Calculated properties

formula, space group, method, result
monoclinic GaInIrCa, No. 12, DFT (r2SCAN), reflectivity at 450 nm 48 %; reflectivity at 550 nm 50 %; reflectivity at 633 nm 50 %; reflectivity at 650 nm 51 %
EuTiN2, Pmmn, DFT (r2SCAN), reflectivity at 450 nm 30 %; reflectivity at 550 nm 26 %; reflectivity at 633 nm 23 %; reflectivity at 650 nm 23 %
orthorhombic MnCa₂As₂, No. 72, r2SCAN shifted to the HSE06 gap, refractive index extrapolated to infinite wavelength 2.92; ion-clamped dielectric constant 8.50; RI at 589 nm 3.60; birefringence in the long-wavelength limit 0.140; birefringence at 589 nm 0.308; photon energy hν at the 1 per micron onset of direct absorption 2.20 eV
cubic ReTmSr₂O₆, No. 225, DFT (r2SCAN), elastic modulus c11 309 GPa; elastic modulus c12 92.5 GPa; elastic modulus c44 51.6 GPa